| Compound | Space group | System | Functional | Remark | Result |
|---|---|---|---|---|---|
| Ag2PO4 | Fddd, no. 70 | - | HSE06 | - | near-Fermi-level density of states (DOS, window half-width ≈ 0.4 eV) 0.262 states/eV per atom |
| Y2CrPt3Si4 | P-4m2, no. 115 | neutral antisite platinum on the silicon sublattice (site 1 of 3), 30-atom cell | PBEsol+DMFT | - | largest paramagnetic-state d-shell local moment at long times 2.833 μB; maximum short-time (τ = 0) d-shell moment 3.238 μB |
| Ti2VCN2 | I4/mmm, no. 139 | neutral carbon-site vacancy, 30-atom cell | r2SCAN | - | average nearest-neighbor outward relaxation at the defect site 0.110 Å; maximum displacement of a host atom from its unrelaxed position 0.129 Å |
| Ruddlesden-Popper SrSm2Al2O7 | - | - | BEEF-vdW | - | ΔE_f -3.09 eV atom⁻¹ |
| Ru3CoNi2Al6 | Amm2, no. 38 | gold-on-ruthenium substitution (next to 8 Al, 2 Co, 1 Ni and 3 Ru), 1 in 6 | vdW-DF3-opt2 | - | near-Fermi-level density of states (DOS, window half-width ≈ 0.4 eV) 0.381 states/eV per atom |
| Ag2In | - | (001) film, about 12 Å thick ({0001} on the underlying hexagonal axes), with Sn for the outermost In | PBEsol | doubtful | E_vac − E_F 4.36 eV |
| RhCu | I41/amd | (101) surface, 9.9 Å film | HSE06 | doubtful: it includes the strain energy of another functional's geometry | surface energy σ 1.95 J/m2 |
| FeNi6Ge | P4/mmm, no. 123 | neutral nickel-site vacancy (next to 4 Fe and 8 Ni), 32-atom cell | PBEsol | - | near-Fermi-level density of states (DOS, window half-width ≈ 0.4 eV) 0.840 states/eV per atom; spin polarisation near the Fermi level -27.49 %; net magnetic moment of the simulation cell (spin only) 20.49 μB; maximum local spin moment 2.915 μB |
| Co3Si3Ge | Cm, no. 8 | - | r2SCAN | - | ΔE_f -0.17 eV atom⁻¹ |
| Pt2Au | I4/mmm | - | vdW-DF-cx | doubtful: it includes the strain energy of another functional's geometry | ΔE_f 0.06 eV atom⁻¹ |
| LaSbO4 | I4_1/a, no. 88 | - | MACE-MPA-0 (machine-learned potential) | - | atomic volume 14.7 Å3/atom |
| Fe5PtPdNi3(010) slab | Amm2, no. 38 | 7.2 Å film | SOGGA | - | E_vac − E_F 4.71 eV |
| RhCu8(110) slab | I4/mmm, no. 139 | 21.5 Å film | r2SCAN+D3(BJ)-ATM | - | E_vac − E_F 4.58 eV |
| ScHf2Ga9 | P4/mmm, no. 123 | neutral scandium-site vacancy, 48-atom cell | HSE06 | - | near-Fermi-level density of states (DOS, window half-width ≈ 0.4 eV) 0.299 states/eV per atom |
| Ti3AlN2 MAX phase | - | bismuth-on-titanium substitution (6-fold site), 1 in 24 | r2SCAN+rVV10 | - | near-Fermi-level density of states (DOS, window half-width ≈ 0.4 eV) 0.462 states/eV per atom |
| Bi2Ge3O9 | P63/m | Br substituting for O (next to 1 Ge), 1 in 18 | PBEsol | - | calculated max. energy gap near E_F 1.750 eV; calculated highest occupied to lowest unoccupied eigenvalue gap 0.466 eV |
| Sr2NbN3 | C2/c | Si substituting for N (site 3 of 4), 1 in 12 | r2SCAN+D3(BJ) | - | net magnetic moment of the simulation cell (spin only) 1 μB; maximum local spin moment 0.226 μB |
| K2CdSiTe4 | - | (100) thin film, about 13 Å thick (on the ordered crystal's own axes) | TASK | - | VBM depth below vacuum 5.52 eV |
| CsK2ScP2O8 | P-3m1, no. 164 | calcium-on-potassium substitution, 1 in 4 | DD-r2SCANH | - | calculated max. energy gap near E_F 5.769 eV; maximum local spin moment 0.585 μB |
| Si4C3Ge | Pmn2_1, no. 31 | phosphorus-on-carbon substitution (site 1 of 3), 1 in 12 | r2SCAN | - | near-Fermi-level density of states (DOS, window half-width ≈ 0.4 eV) 0.131 states/eV per atom |
| Mg2HgZnS4 | P3m1, no. 156 | - | PBEsol+D3(BJ) | - | calculated E_g (direct) 1.255 eV |
| MgLa2Si2 | P4/mbm | Ba substituting for La, 1 in 12 | WC | doubtful: it includes the strain energy of another functional's geometry | substitution energy E_sub 1.07 eV |
| PdNi5 | P-62m | - | v2-sregTM | - | near-Fermi-level density of states (DOS, window half-width ≈ 0.2 eV) 1.706 states/eV per atom; spin polarisation near the Fermi level -82.45 %; maximum local spin moment 0.710 μB |
| Ta2Mo | I4/mmm | neutral Ta-on-Mo antisite, 27-atom cell, Ta-rich | OFR2 | doubtful: it includes the strain energy of another functional's geometry | E_f 0.16 eV |